{"formula": "Sn2MoHfS8", "sg": "C2/m", "xc": "PET-OMAD-S (machine-learned potential)", "bulk modulus [GPa]": 33}
{"formula": "Pt2Ti2SiGe", "sg": "P2_1/m", "case": "8 GPa", "xc": "r²SCAN", "volume [Å³/atom]": 15}
{"formula": "BaMgCu2P2", "sg": "P-3m1", "xc": "SevenNet-0 (machine-learned potential)", "bulk modulus [GPa]": 81}
{"formula": "Sn3VSSe7", "sg": "P3m1", "xc": "rVV10", "density of states within about 0.4 eV of the Fermi level [states/eV per atom]": 0.359, "spin polarisation near the Fermi level [%]": 59.84, "largest spin moment on one atom [μB]": 1.492}